DFT results

* a-SiO2 carrying 2.1 trimethylsilyloxy groups and 2.1 OH per square nanometre, C atom (in C3H6O; bonded to O and 2 C, and to C of the surface) of reacted acetone (turned into C4H9O (with CH3 from the slab, on Si)), coverage 0.69 per nm²: HSE06 ΔSCF on r2SCAN+rVV10 geometries (remark: its lab check passed, but had no case like this; one small patch, and a learned potential made the glass; the surface is metastable, as it has a lower form; other products may be lower) binding energy E_b of the carbon 1s level with respect to the vacuum level of the surface without adsorbates (calibrated to one measured line) 291.50 eV
* first transition state in the aqueous cleavage of the Si-O bond of Si(CH3)2-O in the ring Si(CH3)2O(SiH2O)3 (a cluster model of a low-k organosilicate) by HF, 3 further explicit waters, etchant at 1 mol/L, associative path; at this point: Si-F forms and 2 H transfers: ωB97M-V/SMD//B3LYP-D4 Wiberg bond index of the Si–O bond to the leaving group 0.63, IAO partial charge of the central Si 1.67 e, leaving O atom charge (IAO) -0.98 e, Wiberg bond order of the Si–F bond being formed 0.31